Simulation summary

## amorphous InGaZnO$_{4}$ quenched at 270 K/ps, O atom (neighbours Zn at 1.98 Å (which has 6 O), Zn at 2.00 Å (4 O), In at 2.17 Å (5 O), In at 2.18 Å (6 O)), defect-free, melt-quenched sample 7
HSE06 ΔSCF on r2SCAN geometries results
remark: not checked against measurements; a learned potential made the glass
O 1s chemical shift in binding energy, referenced to the average of all O sites in the defect-free film: -0.01 eV